monoclinic MnCa2O3 in C2/m, #12 was studied in Slack's formula on r²SCAN+U's elastic constants, where its κL (Slack, 300 K) equals 13.0 W/(m·K).
Within r²SCAN, Li3Mg2Zr2B2 in P-6m2 is found to have a density of 2.72 g/cm^3, a decomposition energy (negative if stable) of 31 meV atom⁻¹, a cohesive energy of 3.89 eV per atom and a DOS(EF) of 0.37 per eV per atom.
Within r²SCAN, monoclinic HfRbOF3 in P21/m, #11 is found to have a magnetic moment of 0.00 μ_B/atom.
Within r²SCAN, orthorhombic ReF4 (rhenium(IV) fluoride) in Cmce, #64 is found to have a density of 6.71 g/cm^3, a decomposition energy (negative if stable) of 126 meV atom⁻¹ and a cohesive energy of 4.36 eV per atom. Experimentally, ReF4 (phase not stated) has a density of 7.49 g/cm³.